Calculated properties

Q: What does r2SCAN+rVV10 give for Li3ZnInSi2 (lithium zinc indium silicide) (No. 160)?
A: The atomic volume is 16.8 A^3/atom.

Q: What does harmonic phonons (r2SCAN+U+rVV10, with PBEsol+U's Born charges) give for Mn2Ge3O8 (R-3m) (element: Ge)?
A: The lowest q = 0 optical phonon wavenumber at the r2SCAN+U level (negative for an unstable mode) is 148 cm-1, the highest zone-centre mode frequency from r²SCAN+U, neglecting LO–TO splitting is 715 cm-1, the r2SCAN+U frequency of the lowest cell-doubling zone-boundary phonon (imaginary modes listed as negative) is 61 cm-1, the wavenumber of the largest imaginary mode at the r²SCAN+U level (written as negative, 0 if absent) is 0 cm-1, the upper limit of the r²SCAN+U phonon spectrum is 755 cm-1 and the r²SCAN+U mean phonon frequency ⟨ω⟩ is 401 cm-1.

Q: What does hybrid DFT (HSE06) give for Br4Cu3H12N4 (No. 87)?
A: The net spin moment is 0.00 μB per atom.

When Gd2O3 (Ia-3) is measured, the formation enthalpy is -1817.1 kJ/mol (298 K).
Task: estimate the DFT (r2SCAN) result for bixbyite gadolinia.
Answer: formation energy -3.72 eV atom⁻¹

Task: estimate the r2SCAN+U+rVV10 fit to orders, Monte Carlo result for Br3CrTeV (No. 26).
Answer: T_C (energy-mapping method) 206 K

Q: What does r2SCAN+rVV10 give for NaCaBiCl6 (sodium calcium bismuth chloride) (No. 44)?
A: The ρ is 3.58 g/cm³ and the E_coh is 3.43 eV atom⁻¹.

Q: What does DFT (r2SCAN) give for GaGe2As (Pmm2)?
A: The formation energy is -0.21 eV atom⁻¹.

Task: estimate the hybrid DFT (HSE06) result for NaYCl4 (sodium yttrium chloride) (No. 10).
Answer: computed band gap 5.50 eV

Task: estimate the r2SCAN+U result for Ba3Co3O8 (barium cobalt oxide) (No. 38).
Answer: net spin moment 0.00 μB per atom

Task: estimate the DFT (r2SCAN) result for intermetallic ScAu2Cd (No. 225).
Answer: K_0 114 GPa

Q: What does DD-r2SCANH with spin-orbit coupling give for BaFLiS (No. 129)?
A: The computed band gap is 5.75 eV.

Q: What does DFT (PBE) give for intermetallic Zr2V2MoSn (No. 63)?
A: The atomic volume is 18.3 A^3/atom.